MACE-MPA-0 (machine-learned potential) run on Mg2Ni4C(001) surface (space group I4_1/amd, #141), 16.8 Å film finished: surface energy = 1.5 J/m²
GGA-PBEsol run on CaLa4Au5 (space group P4/mmm, #123) (remark: without LO-TO splitting) finished: highest optical phonon frequency at Γ = 179 1/cm